DFT results

| compound | symmetry | system | functional | remark | top zone-centre optical mode [cm-1] |
|---|---|---|---|---|---|
| NiGe | P2$_{1}$3 | using the NiSi cell parameters | r2SCAN meta-GGA | without LO-TO splitting | 320 |
| Cd$_{3}$HgSTe$_{3}$ | Pm | under 3 GPa | HSE06 hybrid DFT | without LO-TO splitting | 268 |
| TiMoGeC3 | P3m1 | - | r2SCAN meta-GGA | without LO-TO splitting | 766 |
| CaCu4In | F-43m | +1.5% uniaxial strain along [001], other dimensions held | r2SCAN meta-GGA | without LO-TO splitting | 240 |